DFT results

r²SCAN+rVV10 predicts that a slab model of the tetragonal ZrO2 (001) surface (P42/nmc, free-standing, 6 cation layers) (2 adsorbed HCl per face per 26 Å² surface unit cell, indices based on a 3.6 × 3.6 × 5.2 Å unit cell) (remark: not checked against measurements; sensitive to the arrangement of H; the k-mesh can miss a band edge) has an ionization energy averaged over both surfaces of 8.14 eV, a mean of the top- and bottom-surface EAs of 4.55 eV and a computed bandgap (counting any surface states) of 3.58 eV.

HSE06 on r²SCAN+rVV10 geometries predicts that an M-phase (P21/c) HfO2 (100) film with 6 layers of metal ions and vacuum on both sides (O → NH substitution, 1 per 27 Å² on each side) (remark: this method missed its lab check; sensitive to the arrangement of H; the k-mesh can miss a band edge) has a depth of the bulk valence band maximum below the average of the two surface vacuum levels of 7.04 eV.

r²SCAN+rVV10 gives a freestanding (010)-oriented Hf0.5Zr0.5O2 thin film 7 cation layers thick, cut from the ferroelectric orthorhombic Pca2_1 phase (polar axis along c, alternating Hf and Zr planes, clean surfaces) (remark: the same calculation in HSE06 missed its lab check; the k-mesh can miss a band edge) a bulk-referenced IP of the surface with the higher vacuum energy of 7.78 eV and an ionisation potential from the bulk valence band maximum at the lower-vacuum-level face of 7.71 eV.